crystal  space group  method  result
hexagonal AuPdCa2As2  P-6m2  DFT-r2SCAN  ρλ along the worst axis 559 ×10⁻¹⁶ Ω m²
hexagonal Sn2Pd6Ge  P-62m  DFT-r2SCAN  ρλ along the worst axis 21.0 ×10⁻¹⁶ Ω m²
tetragonal Bi2Ga2Rb  I4/mmm  r2SCAN+rVV10  ρλ along the worst axis 810 ×10⁻¹⁶ Ω m²
orthorhombic Pt6NiFe2  Fmmm  DFT-r2SCAN  ρλ along the worst axis 13.6 ×10⁻¹⁶ Ω m²; spin polarisation of the current 55 %
monoclinic SnAlAu3Ca  C2/c  DFT-r2SCAN  ρλ along the worst axis 34.9 ×10⁻¹⁶ Ω m²
tetragonal Ir2TaZrCa  I-4m2  DFT-r2SCAN  ρλ along the worst axis 20.1 ×10⁻¹⁶ Ω m²
tetragonal Pd3Ca2Sb4  I4/mmm  DFT-r2SCAN  ρλ along the worst axis 83.2 ×10⁻¹⁶ Ω m²
tetragonal Al4AuSc5  P4/mmm  DFT-r2SCAN  ρλ along the worst axis 72.3 ×10⁻¹⁶ Ω m²
tetragonal Pd2Si  P4/nmm  DFT-r2SCAN  ρλ along the worst axis 35.7 ×10⁻¹⁶ Ω m²
monoclinic Au2Ag2Mg3  C2/m  DFT-r2SCAN  ρλ along the worst axis 10.8 ×10⁻¹⁶ Ω m²
tetragonal Cu2PtY5  I4/mcm  DFT-r2SCAN  ρλ along the worst axis 31.0 ×10⁻¹⁶ Ω m²; spin polarisation of the current -3 %
TiV2Co  Immm  DFT-r2SCAN  ρλ along the worst axis 11.6 ×10⁻¹⁶ Ω m²; spin polarisation of the current -10 %
rhombohedral Fe9HfSc2  R-3m  DFT-r2SCAN  ρλ along the worst axis 28.0 ×10⁻¹⁶ Ω m²; spin polarisation of the current 36 %
rhombohedral SnAg9Ca2  R-3m  DFT-r2SCAN  ρλ along the worst axis 21.3 ×10⁻¹⁶ Ω m²
Hf2ZrPt9  P4/mmm  DFT-r2SCAN  ρλ along the worst axis 81.5 ×10⁻¹⁶ Ω m²
monoclinic AlAg3La6  P2_1/m  DFT-r2SCAN  ρλ along the worst axis 47.6 ×10⁻¹⁶ Ω m²
tetragonal Ag4BaSb2  P4_2/mnm  DFT-r2SCAN  ρλ along the worst axis 52.4 ×10⁻¹⁶ Ω m²
tetragonal Pd2ScLa2  P4/mbm  DFT-r2SCAN  ρλ along the worst axis 22.7 ×10⁻¹⁶ Ω m²
orthorhombic Ga2Zn9Ca3  Immm  DFT-r2SCAN  ρλ along the worst axis 19.7 ×10⁻¹⁶ Ω m²
tetragonal ZnPd5Sc4  P4/mmm  DFT-r2SCAN  ρλ along the worst axis 14.0 ×10⁻¹⁶ Ω m²
tetragonal Mo6WNb  P4/mmm  DFT-r2SCAN  ρλ along the worst axis 10.7 ×10⁻¹⁶ Ω m²
orthorhombic NiSrAs2  Cmcm  DFT-r2SCAN  ρλ along the worst axis 50.7 ×10⁻¹⁶ Ω m²
LaMg2Pd2  I4/mmm  DFT-r2SCAN  ρλ along the worst axis 15.1 ×10⁻¹⁶ Ω m²
monoclinic In3Nb2Sc4N3  C2/c  DFT-r2SCAN  ρλ along the worst axis 150 ×10⁻¹⁶ Ω m²
tetragonal AgPd6Mn  P4/mmm  DFT-r2SCAN  ρλ along the worst axis 13.4 ×10⁻¹⁶ Ω m²
rhombohedral ZnCu2La  R3m  DFT-r2SCAN  ρλ along the worst axis 15.1 ×10⁻¹⁶ Ω m²
orthorhombic Al3RuNb12  Pmmm  DFT-r2SCAN  ρλ along the worst axis 18.3 ×10⁻¹⁶ Ω m²
monoclinic Ga3NiSc3  C2/m  DFT-r2SCAN  ρλ along the worst axis 49.0 ×10⁻¹⁶ Ω m²
monoclinic Ni4MgCa5  C2/m  DFT-r2SCAN  ρλ along the worst axis 29.7 ×10⁻¹⁶ Ω m²
orthorhombic SnZn6Ag6  Immm  DFT-r2SCAN  ρλ along the worst axis 18.8 ×10⁻¹⁶ Ω m²
YRh5In4  P4/mmm  DFT-r2SCAN  ρλ along the worst axis 32.1 ×10⁻¹⁶ Ω m²
orthorhombic PtFeLa2Si4  Amm2  DFT-r2SCAN  ρλ along the worst axis 32.5 ×10⁻¹⁶ Ω m²